scalar-relativistic r2SCAN predicts that the V + Ag system (two neutral atoms in free space) (lowest-energy spin-unrestricted solution found) has an excess of α over β electrons at an interatomic distance of 1.2 Å of 4, an excess of α over β electrons at an interatomic distance of 1.3 Å of 4, an excess of α over β electrons at an interatomic distance of 1.4 Å of 4, an excess of α over β electrons at an interatomic distance of 1.5 Å of 4, an excess of α over β electrons at an interatomic distance of 1.6 Å of 4 and an excess of α over β electrons at an interatomic distance of 1.8 Å of 4.

scalar-relativistic ωB97M-V predicts that the Br + I system (two neutral atoms in free space) (lowest-energy spin-unrestricted solution found) (remark: unlike r2SCAN's) has an excess of α over β electrons at an interatomic distance of 0.35 Å of 0.00 and an excess of α over β electrons at an interatomic distance of 0.5 Å of 4.

scalar-relativistic r2SCAN predicts that an isolated pair of neutral Sr and Hf atoms (lowest electronic state found, spin-unrestricted) has an excess of α over β electrons at an interatomic distance of 0.8 Å of 2, an excess of α over β electrons at an interatomic distance of 0.9 Å of 2, an excess of α over β electrons at an interatomic distance of 1 Å of 0.00, an excess of α over β electrons at an interatomic distance of 1.1 Å of 0.00, an excess of α over β electrons at an interatomic distance of 1.2 Å of 2 and an excess of α over β electrons at an interatomic distance of 1.3 Å of 4.

scalar-relativistic Hartree-Fock gives the Se + W system (two neutral atoms in free space) (lowest-energy spin-unrestricted solution found) (remark: unlike r2SCAN's) an excess of α over β electrons at an interatomic distance of 0.35 Å of 2, an excess of α over β electrons at an interatomic distance of 0.5 Å of 2, an excess of α over β electrons at an interatomic distance of 1.3 Å of 2, an excess of α over β electrons at an interatomic distance of 1.4 Å of 2, an excess of α over β electrons at an interatomic distance of 1.5 Å of 2 and an excess of α over β electrons at an interatomic distance of 1.6 Å of 2.

scalar-relativistic r2SCAN predicts that the Ni + Pd system (two neutral atoms in free space) (lowest-energy spin-unrestricted solution found) (remark: spin-contaminated, so the true ground state's may differ) has an excess of α over β electrons at an interatomic distance of 0.5 Å of 0.00, an excess of α over β electrons at an interatomic distance of 1.1 Å of 0.00 and an excess of α over β electrons at an interatomic distance of 1.2 Å of 0.00.

scalar-relativistic Hartree-Fock gives the Be + Cr system (two neutral atoms in free space) (lowest-energy spin-unrestricted solution found) (remark: unlike r2SCAN's) an excess of α over β electrons at an interatomic distance of 0.125 Å of 2, an excess of α over β electrons at an interatomic distance of 0.15 Å of 2, an excess of α over β electrons at an interatomic distance of 0.2 Å of 2, an excess of α over β electrons at an interatomic distance of 0.25 Å of 2, an excess of α over β electrons at an interatomic distance of 0.3 Å of 2 and an excess of α over β electrons at an interatomic distance of 0.4 Å of 2.

scalar-relativistic PBE0 gives the Sb + Pt system (two neutral atoms in free space) (lowest-energy spin-unrestricted solution found) (remark: unlike r2SCAN's) an excess of α over β electrons at an interatomic distance of 0.6 Å of 3 and an excess of α over β electrons at an interatomic distance of 1.2 Å of 1.

scalar-relativistic r2SCAN predicts that the Co + Xe system (two neutral atoms in free space) (lowest-energy spin-unrestricted solution found) has an excess of α over β electrons at an interatomic distance of 2.4 Å of 3, an excess of α over β electrons at an interatomic distance of 2.6 Å of 3 and an excess of α over β electrons at an interatomic distance of 2.8 Å of 3.

scalar-relativistic LDA gives the Sb + La system (two neutral atoms in free space) (lowest-energy spin-unrestricted solution found) (remark: unlike r2SCAN's) an excess of α over β electrons at an interatomic distance of 0.8 Å of 2.

scalar-relativistic r2SCAN predicts that the Ga + Tl system (two neutral atoms in free space) (lowest-energy spin-unrestricted solution found) (remark: spin-contaminated, so the true ground state's may differ) has an excess of α over β electrons at an interatomic distance of 0.35 Å of 2.

scalar-relativistic ωB97M-V gives an isolated pair of neutral Xe and Ir atoms (lowest electronic state found, spin-unrestricted) (remark: unlike r2SCAN's) an excess of α over β electrons at an interatomic distance of 2.6 Å of 1.

scalar-relativistic Hartree-Fock gives an isolated pair of neutral C and La atoms (lowest electronic state found, spin-unrestricted) (remark: unlike r2SCAN's) an excess of α over β electrons at an interatomic distance of 0.15 Å of 1, an excess of α over β electrons at an interatomic distance of 0.2 Å of 1 and an excess of α over β electrons at an interatomic distance of 0.25 Å of 1.